{"compound": "CuNi₃O₆", "space_group": "P1̄", "system": "(112̄) surface plane", "method": "r2SCAN meta-GGA", "surface energy [J/m²]": 1.08}
{"compound": "NaGeTaO₅", "space_group": "C2/c", "system": "(001) surface plane", "method": "r2SCAN meta-GGA", "surface energy [J/m²]": 1.22}